{"compound": "Cu2HgSnS3Te", "space_group": "Cm", "system": "Se substituting for S (site 2 of 2), 1 in 12", "method": "SevenNet-0 (machine-learned potential)", "energy of substitution [eV]": -0.04}
{"compound": "Li2MgTiO4", "space_group": "I-4m2", "method": "r2SCAN meta-GGA", "calculated E_gap [eV]": 2.31}
{"compound": "Sc₂InN", "space_group": "Cmcm, orthorhombic", "system": "point defect Vac_N⁰, 32-atom host supercell, chemical potentials taken from the elemental phases", "method": "PET-OMat-S (machine-learned potential)", "formation energy E_f [eV]": 4.31}
{"compound": "ZnCd₅Se₃Te₂S", "space_group": "Pm, monoclinic", "method": "DFT (PBEsol)", "remark": "doubtful: the gap is so narrow that the bands may be inverted", "harmonic mean of the directional hole effective masses [m₀]": 0.128}
{"compound": "CoAg2Al2", "space_group": "I4mm", "system": "(110) surface, 14.6 Å film", "method": "optB88-vdW", "magnetization M [μB/atom]": 0.12}
{"compound": "ordered Hf₀.₅Ti₁.₅VSi₂Ge", "space_group": "Pmm2, orthorhombic", "method": "DFT (PBEsol)", "density [g/cc]": 6.500, "mean nearest-neighbour distance [Å]": 2.544, "lattice parameter a [Å]": 3.577, "lattice parameter b [Å]": 4.343, "c-axis length [Å]": 11.21, "average bond length from Ti to its 12 closest atoms [Å]": 2.781}
{"compound": "Pd₄SnPb", "space_group": "Pmn2₁, orthorhombic", "method": "PET-MAD-S 1.6 (machine-learned potential)", "formation energy from the elements [eV/atom]": -0.40}
{"compound": "Cd₄SnSe₅", "space_group": "I4/mmm, tetragonal", "method": "PET-MAD-S 1.6 (machine-learned potential)", "second-order elastic constant C44 [GPa]": 25.18, "ν (Hill average)": 0.294, "longitudinal sound speed in the polycrystalline material [km/s]": 3.821, "polycrystalline transverse sound velocity [km/s]": 2.063, "θ_D^el [K]": 238.6}
{"compound": "ordered Ba₀.₅Ca₀.₅SnO₃", "space_group": "Pmn2₁, orthorhombic", "system": "point defect S_O (site 1 of 4), 1/24 substitution", "method": "DFT (PBEsol)", "energy of substitution [eV]": 3.89}
{"compound": "Sr2PtIn6", "space_group": "P-3m1", "method": "r2SCAN meta-GGA", "remark": "doubtful", "electronic density of states near the Fermi level (within about 0.2 eV) [states/eV per atom]": 0.554}
{"compound": "NbMoN", "space_group": "P3m1", "method": "r2SCAN-L", "electronic density of states near the Fermi level (within about 0.4 eV) [states/eV per atom]": 0.647}
{"compound": "HfTiAsP", "space_group": "P63mc", "system": "Se substituting for P, 1 in 8", "method": "r2SCAN+rVV10", "remark": "doubtful: it includes the strain energy of another functional's geometry", "energy of substitution [eV]": 0.64}
{"compound": "FrLi₂As", "system": "(010) film, slab thickness of about 14 Å, indexed in the ordered cell, Li atoms nearest the surface replaced with In", "method": "DFT (PBEsol)", "calculated minimum direct energy gap [eV]": 1.017}
{"compound": "InGaP2", "space_group": "P3m1", "system": "(11-20) surface, 8.0 Å film", "method": "PET-OMat-S (machine-learned potential)", "surface energy γ [J/m^2]": 0.52}
{"compound": "ordered Ge₁.₅Si₃.₅C", "space_group": "P3m1, trigonal", "system": "point defect Sb_Ge (next to 1 Ge and 3 Si), 1/12 substitution", "method": "PET-OMAD-S (machine-learned potential)", "energy of substitution [eV]": 0.94}
{"compound": "La₂AuCu₄Si₃", "space_group": "C222, orthorhombic", "system": "point defect Al_Si (5-fold site), 1/9 substitution", "method": "r2SCAN meta-GGA", "lattice parameter a [Å]": 6.000, "lattice parameter b [Å]": 5.989, "c-axis length [Å]": 9.912, "mean dopant–neighbour distance over the 5 closest atoms [Å]": 2.517, "ΔV_atom/V_atom [%]": 0.813}
{"compound": "Fe₆PtNi₅", "space_group": "Cmmm, orthorhombic", "system": "point defect Vac_Fe⁰ (next to 4 Fe, 6 Ni and 2 Pt), 36-atom supercell", "method": "r2SCAN+rVV10", "electronic density of states near the Fermi level (within about 0.4 eV) [states/eV per atom]": 0.628, "spin polarization near E_F [%]": -55.49, "M_tot per cell [μ_B]": 61.13, "largest single-site spin moment (m_max) [μ_B]": 3.144}
{"compound": "WReS₄", "space_group": "Pmmn, orthorhombic", "system": "sheet, 2L", "method": "r2SCAN+rVV10", "vacuum work function [eV]": 4.43}
{"compound": "ordered Mg₁.₅Cd₀.₅SnO₄", "space_group": "C2/m, monoclinic", "system": "point defect Vac_Sn⁰, 28-atom supercell", "method": "TASK", "M_tot per cell [μ_B]": 4, "largest single-site spin moment (m_max) [μ_B]": 0.724}
{"compound": "Fe₂CoNi₃(10-10)", "space_group": "P-3m1, trigonal", "system": "6.4 Å thick film", "method": "HSE06 hybrid DFT", "remark": "doubtful: the cells may be in different spin or electronic states, so their differences needn't come from the stated change", "electronic density of states near the Fermi level (within about 0.2 eV) [states/eV per atom]": 0.279, "spin polarization near E_F [%]": -16.61, "largest single-site spin moment (m_max) [μ_B]": 3.309}
{"compound": "SrPtAl6", "space_group": "P4/mmm", "system": "neutral Sr vacancy, 32-atom cell", "method": "r2SCAN meta-GGA", "average outward displacement of the defect's nearest neighbors [Å]": -0.037, "maximum change in position of a host atom [Å]": 0.124}
{"compound": "MgAg₂GaF₇", "space_group": "Imma, orthorhombic", "system": "point defect O_F (next to 1 Ga), 1/28 substitution", "method": "HSE06 hybrid DFT", "energy of substitution [eV]": 3.12}
{"compound": "Hf3ZrBi2P2", "space_group": "P3m1", "system": "(11-20) surface, 5.7 Å film", "method": "DFT (PBEsol)", "surface energy γ [J/m^2]": 1.61}
{"compound": "Co₄PdNi", "space_group": "Amm2, orthorhombic", "method": "r2SCAN meta-GGA", "formation energy from the elements [eV/atom]": 0.04}